| Crystal | Symmetry | Method | Result |
|---|---|---|---|
| As2 Ge1 La4 | I-42d, no. 122 | r²SCAN+SOC | mean density of states in a window of roughly ±0.4 eV centred on E_F 0.805 states/eV per atom |
| V2Ru4GaSi | P42/mmc | LDA (VWN) | magnetization M 0.00 μB/atom |